When carbon-doped GaP (F-43m) with a dopant concentration of 3.9×10²⁰ atoms/cm³ (1.56% of the gallium replaced) (neutral dopants on a regular lattice, r2SCAN cell of the dopant-free crystal, SOC off) is calculated with TASK on r2SCAN geometries (remark: not checked against measurements), the theoretical mean energy of the minority-spin in-gap impurity band above the valence band maximum is 1.70 eV, the theoretical lower edge of the spin-down (minority) in-gap impurity band relative to E_V is 1.35 eV, the theoretical minority-spin in-gap impurity band maximum above the valence band edge is 1.80 eV, the occupancy of the minority-spin in-gap impurity band is 36 %, the degree of localisation on C of the minority-spin impurity band in the gap is 20 % and the contribution of the atoms neighboring C to the minority-spin in-gap impurity band is 35 %.